Computed values

formula  symmetry  system  functional  remark  cleavage energy E_cl [J m-2]
orthorhombic germanium monosulfide  Pnma  2D form, layer number N = 1  LDA  doubtful: it relaxed to a cell whose proportions differ from the given one's by over 8%  0.57